Simulation summary

According to LDA, AuInS2 (space group P4_2/m, #84) (biaxially strained by +1% in the (001) plane) has a calculated smallest direct gap of 2.943 eV.
According to r²SCAN, V9O17 (space group P-1, #2) (biaxially strained by +1.5% in the (001) plane) has a spin polarisation near the Fermi level of 99.86 % and a mean in-plane stress, positive in tension of 5.526 GPa.
At the r2SCAN+D3(BJ) level, C4H6I2N2Zn (space group Cmcm) (at 2 GPa) shows a calculated band gap of 3.99 eV.
According to MS1, CaRh3Ga2 (space group P6/mmm) has a density of states within about 0.2 eV of the Fermi level of 0.504 states/eV per atom.